{"formula": "indium gallium zinc oxide", "sg": "P2/m, no. 10", "case": "v_Ga-Si_Ga complex, Ga and Zn ordered in rows, charge -1, spin 1/2, about C1 symmetry, nucleus: Zn with 4 O at 1.91 to 2.01 Å, 2.27 Å from the atom with the most spin", "xc": "r²SCAN on HSE06 geometries", "remark": "this charge is never the stable one; the isotropic part lacks core polarization", "isotropic hyperfine coupling constant of ⁶⁷Zn [MHz]": -35.1, "⁶⁷Zn anisotropic hyperfine constant b (A∥ = a + 2b) [MHz]": 5.94}
{"formula": "wurtzite zinc(II) oxide", "case": "Cr_Zn defect, charge +2, spin 1, about C3v symmetry, nucleus: Zn with 4 O at 1.93 to 2.13 Å, 3.27 Å from the atom with the most spin, mean of 3 alike", "xc": "HSE06", "remark": "the isotropic part lacks core polarization", "isotropic hyperfine coupling constant of ⁶⁷Zn [MHz]": 1.90, "⁶⁷Zn anisotropic hyperfine constant b (A∥ = a + 2b) [MHz]": 0.26}